First-principles data

crystal & symmetry & functional & calculated E_gap [eV] \\
\hline
PbSe₂ & P3̄m1 & optB86b-vdW & 0.0 \\
CdTa₂N₃ & P6₃/mcm & r2SCAN & 0.0 \\